Calculated properties

clean molybdenum (110) versus OH-terminated amorphous TiO2 (4.1 OH/nm²), initial uptake of TiCl4 with no inhibitor, precursor at 10 Pa by transition-state theory on rev-vdW-DF2//r2SCAN+rVV10 (no better than guessing on published processes) (remark: this method missed its lab check on sticking probabilities; first steps on ideal surfaces, not a film's selectivity; one patch of a glass that a learned potential made; this approach missed its lab check on selectivity; uptake on Mo(110) may be too high; uptake on TiO2 may be too high) -> log10 of the uptake rate on Mo(110) over that on TiO2 (150 °C) 0.0, log10 of the uptake rate on Mo(110) over that on TiO2 (250 °C) 0.0, log10 of the uptake rate on Mo(110) over that on TiO2 (350 °C) 0.0